{"compound": "oxygen vacancy in low-density amorphous InGaZnO4 (5.53 g/cm³)", "system": "E_F at CBM, ½O2 as reference state, 168-atom structure no. 5", "method": "DFT-r2SCAN", "remark": "a learned potential made the glass; not checked against measurements; corrected for the glass's own relaxation", "formation energy at the most stable site (charge +2) [eV]": 2.33}